First-principles data

WC run on copper(I) sulfide (Pn3̄m) finished: ΔHf = 0.1 eV/atom; vs experimental value: Cu2S (phase not stated): formation enthalpy = -0.2747 eV/atom (298 K)
PET-OMAD-S (machine-learned potential) run on luzonite-type InGa₃P₄ finished: ΔHf = -0.3 eV/atom